Task: estimate the RPBE//rev-vdW-DF2 result for the formation of CH3* and SiI3* from SiI3CH3* on (10-11)-oriented hexagonal MoSi2 with a terminating Si layer (remark: the reactant is unbound in this method, so this means little).
Answer: Ea from the adsorbed reactant 1.59 eV

Task: estimate the RPBE//rev-vdW-DF2 result for CHCOH(ads) → CHCO(ads) + H(ads) on RuAl(110) with mixed Al/Ru termination.
Answer: Ea from the adsorbed reactant 0.92 eV and ETS relative to the gas-phase reactant -1.65 eV

Q: What does optB88-vdW//rev-vdW-DF2 give for the reaction Ir(cod)(Cp)* → Ir(cyclo[CCH2CH2CHCHCH2CH2CH])(Cp)* + H* on Ir(111) precovered with 5.6 NH per nm² (1.61 nm² cell, cod: 1,5-cyclooctadiene) (remark: the same calculation in rev-vdW-DF2 missed its lab check on clean surfaces' barriers; the layer has a lower arrangement that the search missed; the layer rearranges into a higher form than its reference, and a lower one may exist; the search may have missed a lower arrangement of the layer)?
A: The Ea from the adsorbed reactant is 1.42 eV and the ETS relative to the gas-phase reactant is 0.19 eV.

Task: estimate the optB88-vdW//rev-vdW-DF2 result for the reaction CHC(O)O* → CC(O)O* + H* on Rh(100) (remark: the same calculation in rev-vdW-DF2 missed its lab check).
Answer: Ea from the adsorbed reactant 0.84 eV